Compound; Case; Theory; Remark; (0/-1) charge transition level above the VBM of 4H-SiC [eV]; 0/-1 ionization level below the CBM of 4H-SiC [eV]; Et − Ev (0/-1), a-SiO2 [eV]; CTL (0/-1) depth below the a-SiO2 CBM [eV]; (-1/-2) charge transition level above the VBM of 4H-SiC [eV]; -1/-2 ionization level below the CBM of 4H-SiC [eV]
oxygen interstitial (O_i) in the vicinity of the SiO2–4H-SiC(11-20) interface; 0.4 Å into the amorphous SiO2 from interface 2, bonded to 1 C + 2 Si at charge 0, bonded to 2 Si at charge -2; HSE06; "one site in one model; its rebonding leaves an atom further out short of a bond; its depth differs with its charge; this method missed its lab check"; 1.81; 1.33; 3.92; 3.55; 1.94; 1.19